Simulation summary

ZrO2, Ge migration by the vacancy mechanism, monoclinic, on Zr's site, paired with a vacancy of Zr, charge -4 | DFT-r2SCAN (remark: this method missed its lab check) | barrier height for migration in the [0 0 1] direction: 2.57 eV